{"compound": "diffusion of the Co vacancy along the coincidence interface of B20 CoSi(001) with Ru(0001)", "system": "5:15 coincidence cell, rotation angle 11.6°, Ru strained by 2.5% and -1.4%", "method": "r2SCAN", "remark": "this method missed its lab check; an idealized interface; the host has moments that may be an artifact; not relaxed in its magnetic state; the saddle's electronic state is unsure; r2SCAN probably overstates its magnetism; the interface was relaxed in a higher electronic state", "minimum migration barrier over directions, relative to the bulk value [eV]": -1.01, "migration barrier in the easiest direction minus the bulk's, plus the segregation energy [eV]": -1.67}
{"compound": "β-Ga2O3", "space_group": "C2/m", "system": "Si atom occupying a Ga lattice site next to a Mg atom occupying a Ga lattice site, charge 0, at a 6-fold site of Ga and a 4-fold site of Ga, C1 symmetry, local vibrational mode: the 4th highest of 4, mostly of atoms other than the defect's Si", "method": "r2SCAN", "remark": "may lie within the host's longitudinal optical band", "fractional contribution to the kinetic energy of the mode from one oxygen atom located 1.66 Å from the defect silicon": 0.43, "fraction of the mode's kinetic energy on an O atom 1.65 Å from the defect's Si (larger fraction of 2 such atoms)": 0.20, "fraction of the mode's kinetic energy on an O atom 1.65 Å from the defect's Si (smaller fraction of 2 such atoms)": 0.10, "mode kinetic energy fraction on the defect Si": 0.07, "fractional contribution to the kinetic energy of the mode from one oxygen atom located 1.63 Å from the defect silicon": 0.07}
{"compound": "Ru(0001) with a quarter monolayer of atomic oxygen adsorbed at hcp hollows in a (2×2) arrangement", "system": "C atom (bonded to 3 H and C; one of 3 alike) of intact adsorbed tBuCOOH, θ = 0.99 nm⁻²", "method": "PBEsol ΔSCF on r²SCAN+rVV10 geometries", "remark": "not checked against measurements; the hole is probably overscreened in this small cell; a charge-transfer final state, so the main line may lie higher", "core-level C 1s binding-energy shift (relative to C bonded to 3 H and C in gaseous tBuCOOH, a mean over 3 such atoms, after adding the adsorbate-free surface's work function) [eV]": 0.06}
{"compound": "3-atom Co cluster adsorbed on Si(111) whose top Si atoms each carry one CH3", "system": "putative global minimum, unreacted with the surface", "method": "rev-vdW-DF2", "remark": "the same calculation in r2SCAN+rVV10 missed its lab check; may include a change of the surface itself; an atom lies within the surface; the lowest form lies wholly beneath the top layer; the flat form isn't level", "energy gain per atom on clustering of isolated adatoms (positive if clustering is favorable) [eV]": 0.55, "dissociation energy for loss of one atom as an isolated adatom [eV]": 1.19, "E/atom above the bulk metal [eV]": 1.01, "E_bind per atom, free-atom reference (positive = stable) [eV]": 4.16}